According to rVV10, a two-dimensional crystal of Sb2S2Te (#160) (1 layer) has an enthalpy of formation of -0.20 eV per atom. According to MS1, Zr4NiGe (#97) (remark: doubtful: it includes the strain energy of another functional's geometry) has an enthalpy of formation of -0.53 eV per atom.